Ba3Al3As5 (R-3c), arsenic vacancy, atomic position 18e: 0.63, 0, 0.25 by r²SCAN+rVV10 with HSE06 band edges (remark: further charges may be stable) => emission width at 300 K (hole capture at charge 0) 0.37 eV
CuInGa4Se8(101) (P-42m), terminated by Se over Se and Ga, from the bulk band edges by r²SCAN+rVV10 => electron affinity 4.76 eV
Cu2CrCl6 (P-1) by r²SCAN+U+rVV10 => layer net moment 2 μB per formula unit, layer thickness between outermost nuclei 2.82 Å, layer spacing in the crystal 5.72 Å, shortest contact between layers 3.54 Å
ordered NiGe0.25Si0.75(100) (Pm), terminated by Si over 2 Ni and, on the other side, terminated by Ge over Ni by r2SCAN => mean surface energy 2.10 J/m², mean tensile surface stress averaged over directions 2.5 N/m